## monoclinic ordered Mg₀.₅Cd₀.₅Se [No. 8]
r²SCAN and r²SCAN+rVV10 results
static dielectric constant: 8.0